Simulation summary

compound & space group & case & functional & remark & result \\
\hline
triclinic Ni8SnAs2(0 0 1) surface & P-1, #2 & film thickness 12.0 Å & DFT (PBEsol) & - & mean density of states in a window of roughly ±0.2 eV centred on EF 0.791 states/eV per atom \\
monoclinic Cs2TaF2Br4 & C2/m, #12 & - & HSE06 hybrid DFT & - & mean density of states in a window of roughly ±0.2 eV centred on EF 0.494 states/eV per atom \\
tetragonal Zr4Ag(1 0 1) surface & I4/mmm, #139 & film thickness 9.4 Å & HISS & - & mean density of states in a window of roughly ±0.2 eV centred on EF 0.768 states/eV per atom \\
tetragonal Y4TaN5(1 1 0) surface & I4, #79 & film thickness 21.1 Å & r2SCAN meta-GGA & - & mean density of states in a window of roughly ±0.2 eV centred on EF 0.321 states/eV per atom \\
MgSnP & - & (100) thin film, ≈9-Å-thick layer, indices in the ordered crystal's lattice basis & mTASK & doubtful & mean density of states in a window of roughly ±0.2 eV centred on EF 0.274 states/eV per atom \\
rhombohedral RuRh2Pd(10-10) surface & R-3m, #166 & film thickness 7.7 Å & HSE06 hybrid DFT & - & mean density of states in a window of roughly ±0.2 eV centred on EF 0.892 states/eV per atom \\
hexagonal Y3IrPd2Al3(10-10) surface & P-62m, #189 & film thickness 6.0 Å & DFT-LDA & - & mean density of states in a window of roughly ±0.2 eV centred on EF 0.565 states/eV per atom \\
orthorhombic ZrTi3N2(0 1 0) surface & Amm2, #38 & film thickness 3.5 Å & r2SCAN meta-GGA & - & mean density of states in a window of roughly ±0.2 eV centred on EF 0.778 states/eV per atom \\
rhombohedral CuGaSn & R-3m, #166 & - & HSE06 hybrid DFT & - & mean density of states in a window of roughly ±0.2 eV centred on EF 0.316 states/eV per atom \\
Co5Pt4 & - & (110) thin film, ~11 Å thick ({100} of the parent cubic lattice), outermost Co replaced by Ni & DFT (PBEsol) & - & mean density of states in a window of roughly ±0.2 eV centred on EF 1.139 states/eV per atom; spin polarization near the Fermi level -56.55 %; largest atomic spin magnetic moment 1.920 μB \\
rhombohedral Sr2RhGa(11-20) surface & R3m, #160 & film thickness 10.7 Å & r2SCAN meta-GGA & - & mean density of states in a window of roughly ±0.2 eV centred on EF 0.688 states/eV per atom \\
monoclinic Ir2Sn3 & C2/c, #15 & - & HSEsol & - & mean density of states in a window of roughly ±0.2 eV centred on EF 0.265 states/eV per atom \\
CsCl-type ScZn(1 1 0) surface & - & film thickness 9.3 Å & DFT (PBEsol) & - & mean density of states in a window of roughly ±0.2 eV centred on EF 1.304 states/eV per atom \\
Fe4Pt2Pd2Ni & - & (100) thin film, ~11 Å thick, indexed on the ordered crystal's axes, outermost Pd replaced by Ag & rMS-RPBEl & doubtful & mean density of states in a window of roughly ±0.2 eV centred on EF 0.690 states/eV per atom; spin polarization near the Fermi level -47.10 % \\
Nb3WSe8 & Cm & sheet, 2 layers & HSE06+D3(BJ) & - & mean density of states in a window of roughly ±0.2 eV centred on EF 0.362 states/eV per atom \\
MgScNi & P-62m & (10-10) surface, 6.1 Å film & HSE06 hybrid DFT & - & mean density of states in a window of roughly ±0.2 eV centred on EF 0.587 states/eV per atom \\